* Ge4S3Te [R3m]: PET-OMAD-S (machine-learned potential) (remark: doubtful: the cell is unstable against strain in DFT) elastic constant C$_{11}$ 49.06 GPa, elastic constant C$_{12}$ 71.26 GPa, elastic constant C$_{13}$ 10.46 GPa, elastic constant C$_{33}$ 28.08 GPa, elastic constant C$_{44}$ 14.24 GPa
* MgZr$_2$In [No. 225]: PET-OMAD-S (machine-learned potential) (remark: doubtful: the cell is unstable against strain in DFT) elastic constant C$_{11}$ 82.44 GPa, elastic constant C$_{12}$ 87.00 GPa, elastic constant C$_{44}$ 67.62 GPa
* SrSnN$_2$ [No. 122]: PBEsol (remark: doubtful: the cell is unstable against strain in DFT) elastic constant C$_{11}$ 226.7 GPa, elastic constant C$_{12}$ 66.18 GPa, elastic constant C$_{13}$ 67.90 GPa, elastic constant C$_{33}$ 75.12 GPa, elastic constant C$_{44}$ 48.83 GPa
* Cu2InGa [P4/mmm]: MACE-MPA-0 (machine-learned potential) elastic constant C$_{11}$ 71.84 GPa, elastic constant C$_{12}$ 82.56 GPa, elastic constant C$_{13}$ 72.58 GPa, elastic constant C$_{33}$ 96.25 GPa, elastic constant C$_{44}$ 9.50 GPa